DFT results

| Formula | Case | Functional | Remark | Quadrupole coupling C_Q of ¹⁷O [MHz] |
|---|---|---|---|---|
| amorphous InGaZnO4 quenched at 3 K/ps | O atom (bonded to 1 In and 2 Ga; 1.71 Å from the defect) at interstitial H (charge -1; as a hydroxyl; nearest metals Ga at 2.3 Å, Ga at 2.5 Å, In at 2.7 Å, In at 2.9 Å and Ga at 2.9 Å) | HSE06 on r²SCAN geometries | such values missed their lab check; a learned potential made the glass; it may ionize in a larger cell; metals trap two of the electrons, and in HSE06 such forms are almost never as stable as charge +1; includes a lasting rearrangement of the glass | 5.07 |